| Crystal | Space group | System | Theory | Remark | Result |
|---|---|---|---|---|---|
| HfTiSe6 | Pm | on the lattice of HfTiS6 | r²SCAN+D3(BJ) | without LO-TO splitting | top zone-centre optical mode 336 cm^-1 |
| AlB2-type ScB$_{2}$ | - | - | TM | - | density of states N(E) averaged over approximately E$_{F}$ ± 0.2 eV 0.301 states/eV per atom; average v$_{F}$ 6.178 10⁵ m/s |